First-principles data

Formula  Space group  Method  Remark  net magnetization [μB/atom]
Co2CuGe3  P4/mmm  r2SCAN  -  0.00
Fe3Ni3Sb4  P-1  r2SCAN+rVV10  -  0.00
fluorite-type PtSn2  No. 225  r2SCAN  -  0.00
SrCa2O3  No. 164  r2SCAN  -  0.00
Zn4MoN4  Pmn21  r2SCAN  -  0.00
SiSb4  No. 148  r2SCAN+rVV10  -  0.00
Zr5GaBi  No. 11  r2SCAN  the magnetic order is undecided  0.03
Sr2FeAuS4  No. 63  r2SCAN  -  0.00